Simulation summary

Task: estimate the r2SCAN result for SrPd6Si6 in #72.
Answer: real part of the dielectric function at 633 nm 1.6 and ε_2 at 633 nm 19

Task: estimate the r²SCAN+rVV10 result for C9H10ClNO3 in Cc.
Answer: average QTAIM charge of C 0.29 e, average QTAIM charge of H 0.27 e, average QTAIM charge of O -1.22 e, average QTAIM charge of N -1.30 e and average QTAIM charge of Cl -0.28 e

Q: What does r2SCAN give for Rh5Ir2Zn in #139?
A: The total DOS at the Fermi energy calculated with SOC is 1.08 per eV per atom and the E_coh (SOC) is 5.16 eV atom⁻¹.

Q: What does r²SCAN+SOC give for calcite-type SrCO3 in #167?
A: The spin-orbit-induced spin splitting in the valence band is 0.00 meV, the α (VB spin splitting) is 0.00 eV Å, the spin-orbit-induced spin splitting in the conduction band is 0.00 meV and the spin-splitting parameter α of the conduction band is 0.00 eV Å.

Q: What does HSE06 give for NaBa3Eu3Si6O20 in #40?
A: The calculated E_g (direct) is 3.50 eV.

Task: estimate the r2SCAN result for YMg4Pd in #51.
Answer: (ρλ)_max (worst transport axis) 27.3 ×10⁻¹⁶ Ω m²

Q: What does r2SCAN give for Ca2Ni3PdP4 in #115?
A: The unscreened Drude plasma frequency ħω_p is 3.87 eV, the smallest principal value of unscreened ħω_p is 2.98 eV, the lowest bulk plasmon energy is 17.91 eV, the plasmonic figure of merit −ε′/ε″ at 633 nm is 0.50, the total solar absorptance of an opaque surface is 42 % and the light transmittance τ_v of a 10 nm layer is 40 %.

Task: estimate the r2SCAN result for LaPt2GeSb in #11.
Answer: Sb 5p PDOS per atom integrated over occupied states 3.4 and DOS-weighted average of E − E_F over occupied Sb 5p states -4.09 eV

Task: estimate the r²SCAN+rVV10 result for Ag7SbTe6 in #146.
Answer: stiffness coefficient c15 3.9 GPa

Q: What does r2SCAN give for Y2IrGe2 in #127?
A: The average interband ε₂ between 800 and 2500 nm is 17.

Task: estimate the r2SCAN result for NbRuSn in #189.
Answer: Nb 4d PDOS at E_F (states/eV/Nb atom) 0.56, Ru 4d PDOS at E_F (states/eV/Ru atom) 0.43, Sn 5s PDOS at E_F (states/eV/Sn atom) 0.004 and Sn 5p PDOS at E_F (states/eV/Sn atom) 0.12

Q: What does r²SCAN+rVV10 give for C11H18N2Sn in #2?
A: The CBM effective mass is 5.10 m₀.